First-principles data

a-In–Ga–Zn–O with cation ratio In:Ga:Zn = 10:1:1, In atom (bonded to 5 O; 3.13 Å from the defect) at interstitial H (charge -1; as H on metal; nearest metals Zn at 1.9 Å, Ga at 2.0 Å, In at 2.1 Å, In at 3.1 Å and In at 3.1 Å)
functional: r2SCAN
remark: not checked against measurements; a learned potential made the glass; usually not the lowest form at this charge; without the cell's charged background, about 0.2 eV higher per unit of positive charge; with the core hole its sign may differ
initial-state In 1s binding-energy shift (relative to its element's mean in the defect-free film): 0.14 eV
initial-state In 1s binding-energy shift (relative to the same atom without the defect): -0.04 eV

gas-phase ligand exchange between SiHCl3 and SiH4 to form SiH2Cl2 and SiH3Cl
functional: transition-state theory with Eckart tunneling on PBE0-D3(BJ)//ωB97X-D3(BJ)
remark: not checked against measurements
log10 of the rate constant in cm³ molecule⁻¹ s⁻¹ (100 °C, high-pressure limit): -37.5
log10 of the rate constant in cm³ molecule⁻¹ s⁻¹ (200 °C, high-pressure limit): -32.2
log10 of the rate constant in cm³ molecule⁻¹ s⁻¹ (300 °C, high-pressure limit): -28.8
log10 of the rate constant in cm³ molecule⁻¹ s⁻¹ (400 °C, high-pressure limit): -26.3

Ni(CO)2 on Al-terminated NiAl(100)
functional: rev-vdW-DF2
shortest bond from adsorbate Ni to surface Al: 2.44 Å
shortest bond from adsorbate Ni to surface Ni: 2.72 Å
Ni-C bond length within the adsorbate: 1.77 Å
C-O bond length within the adsorbate: 1.16 Å

amorphous indium-gallium oxide (1:1 In:Ga), O vacancy holding one H (charge 0; as H on metal; the missing O was bonded to 2 In and 1 Ga; nearest metals Ga at 2.0 Å, In at 2.0 Å, In at 2.1 Å, In at 3.7 Å and Ga at 3.7 Å)
functional: r2SCAN
remark: not checked against measurements; a learned potential made the glass; it may ionize in a larger cell; this form is never the stable one in HSE06
standard deviation of the whole ESR pattern from In, Ga and H hyperfine splittings: 116.7 mT
standard deviation of the whole ESR pattern from In, Ga and H hyperfine splittings (without the nucleus that adds most): 38.0 mT
participation ratio of the spin (as a share of a cell of about 180 atoms): 0.030

gas-phase silylation Ir(acac)(CO)2 + Si2Cl6 → Ir(SiCl3)(CO)2 + SiCl3OC(CH3)(CHC(CH3)(O)), acac: acetylacetonate
functional: PW6B95-D3(BJ)//ωB97X-D3(BJ)
remark: not checked against measurements; an atom bridges the metal and another atom in the product
reaction enthalpy at 298 K: 31.0 kJ/mol

amorphous indium-gallium oxide (3:1 In:Ga), In atom (bonded to 5 O; to 6 O without the defect; 2.43 Å from the defect) at interstitial H (charge -1; as a hydroxyl; nearest metals Ga at 2.3 Å, In at 2.4 Å, Ga at 2.6 Å, In at 2.6 Å and In at 3.4 Å)
functional: HSE06 on r2SCAN geometries
remark: such values missed their lab check, which had only other elements; a learned potential made the glass; it may ionize in a larger cell; metals trap two of the electrons, and in HSE06 such forms are almost never as stable as charge +1
quadrupole coupling C_Q of ¹¹⁵In: 328 MHz

Sb2Te3, primary Sb recoil, tetradymite, 6 Te neighbours, 140 atoms, 0 K, r2SCAN+rVV10 lattice, kick direction [-1 0.39 0.61 0.14], 19° off the nearest bond, impact parameter 1.0 Å at the Te atom 2.8 Å downstream
functional: r2SCAN molecular dynamics
remark: not checked against measurements; the damage lies in a narrow window, as a stronger kick left none; from the kinematics of one head-on collision with a free atom
minimum H ion energy to give the threshold recoil (for any lasting damage): 605 eV
minimum He ion energy to give the threshold recoil (for any lasting damage): 160 eV
minimum B ion energy to give the threshold recoil (for any lasting damage): 65.8 eV
minimum F ion energy to give the threshold recoil (for any lasting damage): 42.2 eV
minimum Ar ion energy to give the threshold recoil (for any lasting damage): 26.5 eV
minimum As ion energy to give the threshold recoil (for any lasting damage): 20.9 eV

elementary reaction CCHCHCHC* → CHCHC* + CHC* on the Sc–Si termination of ScSi(010) (indices for a cell with c < a < b)
functional: rev-vdW-DF2
remark: this method missed its lab check; a much lower path may exist
activation barrier from the adsorbed reactant: 1.75 eV